First-principles data

With r²SCAN, we obtain for Cu2MgSnS4 (P-3m1) (remark: doubtful: it includes the strain energy of another functional's geometry) a heat of formation of -0.47 eV/atom.
Calculations on TaSbSe5 (I4mm) with r²SCAN (remark: doubtful: it includes the strain energy of another functional's geometry) yield a heat of formation of 0.03 eV/atom.